Simulation summary

formula & case & method & nearest Mo neighbor distance of the Se solute [Å] & Se solute charge from Bader analysis [e] & Se solute Voronoi volume [Å³] \\
\hline
Se impurity at the Σ9 (114)[1$\bar{1}$0] symmetric tilt grain boundary in body-centered cubic Mo & solute at its minimum-energy site, area per solute 0.84 nm² & r²SCAN & 2.52 & -1.07 & 14.9 \\